Calculated properties

Crystal & Space group & Functional & Result \\
\hline
Rh2CuAl3 & P4/mmm & r2SCAN & interband ε2 at 3 eV 9.9; interband ε2 at 5 eV 6.7 \\
La2ScAl2 & P4/mbm & r2SCAN & interband ε2 at 0.5 eV 50; interband ε2 at 0.75 eV 58; interband ε2 at 1 eV 47; interband ε2 at 1.25 eV 29; interband ε2 at 1.5 eV 17; interband ε2 at 2 eV 15 \\
La2AgGa3Al4 & P-4m2 & r2SCAN & interband ε2 at 0.5 eV 73; interband ε2 at 0.75 eV 52; interband ε2 at 1 eV 49; interband ε2 at 1.25 eV 40; interband ε2 at 1.5 eV 33; interband ε2 at 2 eV 28 \\
CuInBi & F-43m & r2SCAN & interband ε2 at 0.5 eV 22; interband ε2 at 0.75 eV 20; interband ε2 at 1 eV 33; interband ε2 at 1.25 eV 49; interband ε2 at 1.5 eV 31; interband ε2 at 2 eV 18 \\
Au4GaSn & Cmc21 & r2SCAN & interband ε2 at 3 eV 6.9; interband ε2 at 5 eV 4.9 \\
CaLaAgGa & F-43m & r2SCAN & interband ε2 at 0.5 eV 27; interband ε2 at 0.75 eV 27; interband ε2 at 1 eV 25; interband ε2 at 1.25 eV 19; interband ε2 at 1.5 eV 15; interband ε2 at 2 eV 22 \\
Zr2Rh2In3 & C2/m & r2SCAN & interband ε2 at 0.5 eV 59; interband ε2 at 0.75 eV 38; interband ε2 at 1 eV 34; interband ε2 at 1.25 eV 29; interband ε2 at 1.5 eV 25; interband ε2 at 2 eV 19 \\
TaRh2Pd & P4/mmm & r2SCAN & interband ε2 at 3 eV 33; interband ε2 at 5 eV 8.7 \\
NiPd3Ge4 & Pm & r2SCAN & interband ε2 at 0.5 eV 58; interband ε2 at 0.75 eV 32; interband ε2 at 1 eV 25; interband ε2 at 1.25 eV 25; interband ε2 at 1.5 eV 23; interband ε2 at 2 eV 23 \\
Ba4BiOTe & Cmcm & r2SCAN+rVV10 & interband ε2 at 3 eV 6.1; interband ε2 at 5 eV 6.0 \\
Zr3Ag2Al7 & R-3m & r2SCAN & interband ε2 at 3 eV 19; interband ε2 at 5 eV 11 \\
Sr2SnSi2 & Cmmm & r2SCAN & interband ε2 at 3 eV 11; interband ε2 at 5 eV 5.8 \\
Ta5Ru & P4/mmm & r2SCAN & interband ε2 at 0.5 eV 77; interband ε2 at 0.75 eV 44; interband ε2 at 1 eV 38; interband ε2 at 1.25 eV 31; interband ε2 at 1.5 eV 31; interband ε2 at 2 eV 23 \\
La2Rh3 & Fdd2 & r2SCAN & interband ε2 at 0.5 eV 57; interband ε2 at 0.75 eV 48; interband ε2 at 1 eV 37; interband ε2 at 1.25 eV 34; interband ε2 at 1.5 eV 33; interband ε2 at 2 eV 26 \\
Ca2RhSi2 & C2/m & r2SCAN & interband ε2 at 3 eV 10; interband ε2 at 5 eV 6.1 \\
YAuGa & Imm2 & r2SCAN & interband ε2 at 3 eV 11; interband ε2 at 5 eV 8.8 \\
Sr2PdAs3 & Fmmm & r2SCAN+rVV10 & interband ε2 at 0.5 eV 9.8; interband ε2 at 0.75 eV 18; interband ε2 at 1 eV 8.7; interband ε2 at 1.25 eV 7.4; interband ε2 at 1.5 eV 8.3; interband ε2 at 2 eV 11 \\
Ti2Sn3 & Cmce & r2SCAN & interband ε2 at 3 eV 17; interband ε2 at 5 eV 13 \\
HfFeCoB2 & I-4m2 & r2SCAN & interband ε2 at 3 eV 14; interband ε2 at 5 eV 7.7 \\
Sc2Mg3Cu2 & Cmmm & r2SCAN & interband ε2 at 3 eV 7.7; interband ε2 at 5 eV 4.2 \\
Mg5Au6Zn & Immm & r2SCAN & interband ε2 at 3 eV 2.9; interband ε2 at 5 eV 2.8 \\
Sc2ZrZn & Imm2 & r2SCAN & interband ε2 at 0.5 eV 64; interband ε2 at 0.75 eV 40; interband ε2 at 1 eV 33; interband ε2 at 1.25 eV 21; interband ε2 at 1.5 eV 23; interband ε2 at 2 eV 20 \\
Sr2NiCuAl4 & Amm2 & r2SCAN & interband ε2 at 3 eV 12; interband ε2 at 5 eV 5.2 \\
EuGdSe2 & R-3m & r2SCAN+rVV10 & interband ε2 at 3 eV 1.5; interband ε2 at 5 eV 6.1 \\
ZrRh4Zn2Si & P4/mmm & r2SCAN & interband ε2 at 3 eV 18; interband ε2 at 5 eV 11 \\
La2CuZn4Si3 & P-4m2 & r2SCAN & interband ε2 at 3 eV 18; interband ε2 at 5 eV 8.6 \\
Y2MgZr3N6 & C2/m & r2SCAN & interband ε2 at 3 eV 2.6; interband ε2 at 5 eV 3.6 \\
Y2MnFe & R3m & r2SCAN+rVV10 & interband ε2 at 0.5 eV 60; interband ε2 at 0.75 eV 30; interband ε2 at 1 eV 24; interband ε2 at 1.25 eV 24; interband ε2 at 1.5 eV 25; interband ε2 at 2 eV 15 \\
BaAg6Sn4 & P-6m2 & r2SCAN & interband ε2 at 3 eV 11; interband ε2 at 5 eV 4.4 \\
Sc2MgTiN & P4/mmm & r2SCAN & interband ε2 at 0.5 eV 16; interband ε2 at 0.75 eV 22; interband ε2 at 1 eV 20; interband ε2 at 1.25 eV 20; interband ε2 at 1.5 eV 18; interband ε2 at 2 eV 17 \\
Y4Pt3Zn & Imm2 & r2SCAN & interband ε2 at 0.5 eV 95; interband ε2 at 0.75 eV 73; interband ε2 at 1 eV 46; interband ε2 at 1.25 eV 34; interband ε2 at 1.5 eV 21; interband ε2 at 2 eV 9.8 \\
Y6Ag5Sb & Immm & r2SCAN & interband ε2 at 3 eV 9.2; interband ε2 at 5 eV 5.3 \\